First-principles data

When rhombohedral ordered Sr0.25Ca0.75HfSb2 [No. 166] is calculated with SCAN+rVV10, the calculated bandgap energy is 0.0 eV. When the (100) surface of SrPdSi3 [I4mm] (6.4 Å film) is calculated with PBEsol, the calculated bandgap energy is 0.0 eV.